First-principles data

Q: What does ωB97X-D3(BJ) give for gaseous SnH3(OiPr)⁻ (doublet, anion of: trihydrido(isopropoxo)tin)?
A: The largest H–Sn–O bond angle is 164 °.